1. bare p(2x2) Si(100) slab with buckled Si–Si dimers, gain peak (mostly the antisymmetric C-H stretch of CH3 bonded to N) in the infrared difference spectrum (after less before, reacting groups only, field normal to the surface, 20 cm-1 line width) of the step Hf(NEtMe)4 → Hf(NEtMe)3* + NEtMe*, cell area 1.2 nm²: r²SCAN+rVV10 (remark: not checked against measurements; the product may have lower forms) infrared intensity gained (per cell, as that of one line of the same height) 30 km/mol